Calculated properties

compound, symmetry, system, method, remark, result
BaPbAl4Se4Te4, C222, keeping the BaCaAl4Se4Te4 lattice, GW (G0W0 from HSE06), -, calculated min. direct gap 3.007 eV; optical transition energy (median) 5.670 eV
Ge2SeTe, P21/m, -, GW (G0W0 from PBE), "doubtful: the k-points may have missed a band edge, or a crossing of bands", calculated min. direct gap 0.446 eV
B4BiAsSb2, Amm2, (001) plane strained biaxially by +1.6%, B3PW91, -, calculated min. direct gap 1.407 eV; optical transition energy (median) 5.748 eV
LaSc3O6, Imm2, -, WC, -, calculated min. direct gap 3.526 eV